Computed values

formula	space group	theory	result
Hf₄AuZnN₂	P6̄m2	PET-MAD-S 1.6 (machine-learned potential)	Voigt–Reuss–Hill shear modulus 81.23 GPa; Young's modulus (Voigt–Reuss–Hill average) 206.0 GPa; single-crystal elastic constant C11 269.6 GPa; single-crystal elastic constant C12 79.69 GPa; single-crystal elastic constant C13 100.3 GPa; single-crystal elastic constant C33 233.2 GPa
SrCaAgSb	F-43m	PBEsol	longitudinal sound velocity vl (polycrystalline) 3.759 km/s; S-wave velocity of the polycrystalline material 2.179 km/s; Debye characteristic temperature from elastic data 237.7 K